Simulation summary

Hf(N(CH3)2)N adsorbed on Hf/N-terminated HfN(100) by rev-vdW-DF2 (remark: the program warned about an electronic state) -> shortest bond from adsorbate Hf to surface N 2.13 Å, shortest bond from adsorbate Hf to surface Hf 3.00 Å, shortest bond from adsorbate N to surface Hf 2.01 Å, longest Hf-N bond length within the adsorbate 2.21 Å, C-N bond length within the adsorbate 1.47 Å
tantalum metal (Ta) (space group Im-3m, No. 229), under uniaxial tension along [211], all other stress components relaxed by DFT (r2SCAN) -> strain energy (at 1% tensile strain) 1.0 meV/atom, strain energy (at 2.5% tensile strain) 6.2 meV/atom, strain energy (at 5% tensile strain) 24.5 meV/atom, strain energy (at 7.5% tensile strain) 52.3 meV/atom, strain energy (at 8.8% tensile strain) 68.6 meV/atom, strain energy (at 10% tensile strain) 85.6 meV/atom
Si(110), with one H on each top Si atom versus amorphous SiO2 with 4.1 OH per nm², initial uptake of SnCl4 with no inhibitor, P_prec = 10 Pa by transition-state theory on optB88-vdW//r2SCAN+rVV10 (no better than guessing on published processes) (remark: r2SCAN+rVV10 missed its lab check on sticking probabilities; first steps on ideal surfaces, not a film's selectivity; one patch of a glass that a learned potential made; the limits are for a further step that takes 1 s or no time; the slab has a lower form; this approach missed its lab check on selectivity; uptake on SiO2 may be too low) -> lower limit of log10 of the uptake rate on H-terminated Si(110) over that on SiO2 (250 °C) -12.6, lower limit of log10 of the uptake rate on H-terminated Si(110) over that on SiO2 (400 °C) -9.6, lower limit of log10 of the uptake rate on H-terminated Si(110) over that on SiO2 (550 °C) -7.8, upper limit of log10 of the uptake rate on H-terminated Si(110) over that on SiO2 (250 °C) -7.9, upper limit of log10 of the uptake rate on H-terminated Si(110) over that on SiO2 (400 °C) -6.0, upper limit of log10 of the uptake rate on H-terminated Si(110) over that on SiO2 (550 °C) -4.8
the reaction MoNF3* → MoNF2* + F* on Mo/N-terminated β-Mo2N(001) by rev-vdW-DF2 (remark: this method missed its lab check) -> activation barrier from the adsorbed reactant 0.80 eV
gaseous InMe2(acac)⁺, doublet, cation of: (acetylacetonato)dimethylindium by ωB97X-D3(BJ) -> zero-point energy 4.983 eV
V_O–S complex near the a-HfO2/a-InGa3Zn2O8 interface, 0.2 Å into the a-HfO2 from interface 1 by HISS (remark: one site in one model; includes a wider rearrangement of the stack; a lower structure may be missing; not checked against measurements) -> passivation reaction energy (negative if exothermic) exchanging atoms with orthorhombic S8 (Fermi level at mid-gap of amorphous InGa3Zn2O8) -1.98 eV, passivation reaction energy (negative if exothermic) from H2S, releasing H2 (Fermi level at mid-gap of amorphous InGa3Zn2O8) -1.48 eV
amorphous Al2O3 with 7.2×10¹⁴ OH/cm², dicarbonyl(methylcyclopentadienyl)(nitrosyl)molybdenum adsorbed on a full inhibitor layer of bis(dimethylamino)dimethylsilane (bound by SiMe2(NMe2)2 + H* → SiC4H12N* + C2H7N; 1.8 per nm²), less one molecule per cell,, cell footprint 1.11 nm² by optB88-vdW//r2SCAN+rVV10 (remark: not checked against measurements; one patch of a glass that a learned potential made; the slab has a lower form) -> molecular adsorption energy (negative if bound) -1.21 eV
an N vacancy near the interface of Si4O5N2 on Si(001), 1.7 Å into the amorphous Si4O5N2 from interface 1, at a site bonded to 3 Si, Fermi level at the VBM of Si, against N2 molecules by hybrid DFT (HSE06) (remark: one site in one model; a lower state of another sort isn't counted; not checked against measurements) -> formation energy (charge 0) 4.83 eV
appearance of Br⁺ from gaseous GaClBr under electron impact (co-products: GaCl + 2 e⁻) by ωB97M-V//ωB97X-D3(BJ) (remark: not checked against measurements) -> thermochemical threshold energy at 0 K 13.07 eV
Si(001)-2×1 surface with a single subsurface Ge atom beneath the reactive site, otherwise clean, reaction PH2* → PH* + H* (decomposition of an adsorbed fragment; the group's H moves to a surface Si atom that is two bonds from its site, and its P atom bonds to a surface Si atom that is bonded to its site) at the two atoms of one dimer (Si-PH2 and Si-H), cell cross-section 2.36 nm² parallel to the surface by HSE06-D3(BJ)//r2SCAN+rVV10 (remark: r2SCAN+rVV10 missed its lab check on barriers; a bare dimer is flat rather than buckled in some state) -> activation barrier 1.00 eV, reverse barrier 1.06 eV
clean (111) facet of Cu, trimethoxy(propyl)silane adsorbed, cell footprint 1.48 nm² by transition-state theory on r2SCAN+rVV10 -> Arrhenius activation energy of molecular desorption (250 °C) 1.20 eV, log10 of the prefactor of molecular desorption in s⁻¹ (250 °C) 18.7, log10 of the rate constant of molecular desorption in s⁻¹ (150 °C) 4.3, log10 of the rate constant of molecular desorption in s⁻¹ (250 °C) 7.1, log10 of the rate constant of molecular desorption in s⁻¹ (350 °C) 8.9, log10 of the rate constant of molecular desorption in s⁻¹ (450 °C) 10.2
Ga- and Ta-codoped o-ZrO2 (Pca2₁), Ga at 6.25% and Ta at 6.25% of the cation sublattice, zero stress, single Zr28Ga2Ta2O64 SQS, single domain, axis 1 ∥ long axis, axis 3 ∥ P (fluorite reference) by r2SCAN+rVV10 (remark: not checked against measurements) -> elastic constant C11 325 GPa, elastic constant C22 371 GPa, elastic constant C33 378 GPa, elastic constant C23 123 GPa, elastic constant C13 93 GPa, elastic constant C12 121 GPa
Mg on the Ni site at the (110) twin boundary in MnP-type NiSi, 1.47 solute atoms/nm² by PBEsol + Landauer transport (remark: the same calculation in r2SCAN missed its lab check on pure metals' clean boundaries; may not be converged) -> specific resistance added to the clean boundary's 0.010 fΩ m², specific resistance 1.16 fΩ m², mean electron reflection probability 41.8 %, Landauer conductance per area 0.3595 ×10¹⁵ S/m²
amorphous SiO2 with 4.1 OH per nm², reaction O-[C5H13O2Si]* + MoF6 → O-MoF5* + [C5H13O2Si]F at a full inhibitor layer of trimethoxy(propyl)silane (bound by Si(nPr)(OMe)3 + H* → SiC5H13O2* + CH4O; 2.8 per nm²), less one molecule per cell,, 1.45 nm² cell, gas at 10 Pa by transition-state theory on rev-vdW-DF2//r2SCAN+rVV10 (remark: not checked against measurements; from a constrained structure, not a true saddle; one patch of a glass that a learned potential made; the slab has a lower form; with estimated vibrations) -> log10 of the rate constant of the reaction from the adsorbed state in s⁻¹ (400 °C) -3.0
the gas-phase dissociative electron attachment e⁻ + HfCpMe → HfMe⁻ + Cp by ωB97M-V//ωB97X-D3(BJ) (remark: not checked against measurements; spin-contaminated) -> thermochemical threshold energy at 0 K 4.39 eV
CH3C(CH)N adsorbed on Mo(321) by rev-vdW-DF2 -> net Bader charge on the adsorbate -1.35 e, work function change on adsorption (one adsorbate per 1.11 nm²) -0.31 eV, highest harmonic wavenumber of the adsorbate 3042 cm-1
the gas-phase dissociative electron attachment e⁻ + BMe2(PH3) → BMe(PH3)⁻ + CH3 by PBE0-D3(BJ)//ωB97X-D3(BJ) (remark: not checked against measurements) -> thermochemical threshold energy at 0 K 3.65 eV
a-In-Zn-O (In:Zn = 5:1) containing an O_i defect, at a site where it rests at charge 0 as a peroxide ion, with O bonded to In at 2.26 Å, In at 2.33 Å, and O bonded to Zn at 2.06 Å, In at 2.29 Å, In at 2.36 Å, Fermi level at the conduction band minimum, against ½O2 by DFT (r2SCAN) (remark: a learned potential made the glass; not checked against measurements, and a related check on crystals missed; one site in one model) -> formation energy (charge 0) 0.08 eV, formation energy (charge -2) -0.41 eV
4H-carborundum (space group P6_3mc, No. 186), native silicon interstitial (Si_{i}), N↑ − N↓ equivalent to 1 μB at q = +3 and 0 μB at q = +2 by hybrid DFT (HSE06) (remark: one charge is never the lowest (negative U); such values missed their lab check) -> relaxation energy (charge +3, from the geometry of charge +2) 0.37 eV, Huang Rhys factor (charge +3, from the geometry of charge +2) 4.6, effective phonon energy (charge +3, along the +3/+2 configuration coordinate) 71 meV, relaxation energy (charge +2, from the geometry of charge +3) 0.34 eV, Huang Rhys factor (charge +2, from the geometry of charge +3) 4.3, effective phonon energy (charge +2, along the +3/+2 configuration coordinate) 70 meV
5-atom Cu nanocluster on OH- and H-functionalized Si(100)-(2×1) (one of each per dimer, all OH along one edge of the row), lowest-energy isomer identified, without surface reaction by rev-vdW-DF2 (remark: the same calculation in r2SCAN+rVV10 missed its lab check; an atom lies within the surface; rests on an intact structure that is metastable against reacting with the surface) -> energy per atom relative to the bulk metal 1.14 eV, binding energy per atom against free atoms (positive if bound) 2.46 eV, energy to split into adsorbed clusters of 3 and 2 atoms 1.07 eV
a-InGaZnO4 with OH coverage of 6.9 nm⁻², C atom (bonded to 3 H and Al; C-Al 1.97 Å) of intact adsorbed AlMe3, 0.86 nm⁻² coverage by HSE06 ΔSCF on r2SCAN+rVV10 geometries (remark: not checked against measurements; one small patch, and a learned potential made the glass; the surface is metastable, as it has a lower form; at best metastable, as a reacted form is lower) -> core-level C 1s binding-energy shift (relative to C bonded to 3 H and Al in gaseous AlMe3) -1.74 eV
N2H4 adsorbed on TiN(111) terminated by a complete O layer on the sites of the next N layer, intact molecule, surface coverage 1.08 nm^-2 by rev-vdW-DF2 (remark: an idealized termination) -> shortest bond from adsorbate N to surface Ti 2.22 Å
interstitial H near the interface of amorphous Al2O3 on amorphous InGa3Zn2O8, 0.6 Å into the amorphous InGa3Zn2O8 from interface 1, bonded to 1 O at charge +1, bonded to 1 Zn at charge -1 by DFT (r2SCAN) (remark: one site in one model; one charge is only metastable; the glass itself may hold the carrier; its depth differs with its charge; the same calculation in HSE06 missed its lab check) -> transition level above valence band of amorphous InGa3Zn2O8 (+1/-1) 2.64 eV
Br-covered Au(100) at a coverage of 0.7 Br atoms/nm², starting from the clean surface, removal of one surface atom as AuBr(g), simulation cell with a 1.34 nm² cross-section parallel to the surface by RPBE//r2SCAN+rVV10 (remark: not checked against measurements; an upper bound) -> removal energy (at the easiest site found, with any ligands taken from the surface) 2.20 eV